Calculated properties

SCAN+rVV10 predicts that Y6As2PTe3 (P-1) has a density of states within about 0.4 eV of the Fermi level of 0.338 states/eV per atom. DFT (PBEsol) gives orthorhombic Al2PSb (Pmc21, #26) a calculated smallest direct gap of 0.751 eV. r2SCAN meta-GGA gives Fe_{Cu} in rhombohedral Cu2RhBa2 (R-3m, #166) (1 in every 14 substituted) a lattice constant a of 4.334 Å, a lattice constant c of 28.25 Å, a mean distance from the doped site to its 10 nearest neighbours of 2.834 Å and a change in volume per atom of -0.581 %. SevenNet-0 (machine-learned potential) predicts that tetragonal Al2CuCoRu2(101) surface (P4/mmm, #123) (t_film = 8.3 Å) has a surface energy of 2.33 J/m2. r2SCAN-L gives tetragonal Hg2SiS4(101) surface (I-42m, #121) (t_film = 15.1 Å) (remark: doubtful: it includes the strain energy of another functional's geometry) a surface energy of 0.15 J/m2. r2SCAN meta-GGA gives tetragonal GaIn3Cu2 (P-4m2, #115) a density of states within about 0.4 eV of the Fermi level of 0.301 states/eV per atom. PET-MAD-S 1.6 (machine-learned potential) predicts that hexagonal Nb2ScB6 (P6/mmm, #191) has a shear modulus (Hill average) of 187.8 GPa, a Young's modulus (Hill average) of 428.3 GPa, an elastic constant C11 of 453.8 GPa, an elastic constant C12 of 28.33 GPa, an elastic constant C13 of 122.0 GPa and an elastic constant C33 of 334.5 GPa. r2SCAN meta-GGA predicts that tetragonal Pd6YSb (P4/mmm, #123) has a density of states within about 0.4 eV of the Fermi level of 0.433 states/eV per atom. r2SCAN+rVV10 predicts that the (110) surface of W8Cr (I4/mmm) (13.2 Å film) has a density of states within about 0.2 eV of the Fermi level of 0.618 states/eV per atom. r2SCAN+rVV10 gives a 2D sheet of rhombohedral Bi2CaO4 (R-3m, #166) (2 layers thick) an ionization energy of 4.69 eV. r2SCAN meta-GGA gives monoclinic Al6N4AsP (Cm, #8) an energy of formation of -1.18 eV/atom. HSE06 hybrid DFT gives Hg_{Zn} in rhombohedral Zn3Si3WO12 (R3, #146) (1 in every 6 substituted) a lattice constant a of 10.98 Å, a lattice constant c of 7.456 Å, a mean distance from the doped site to its 4 nearest neighbours of 2.236 Å and a change in volume per atom of 1.814 %.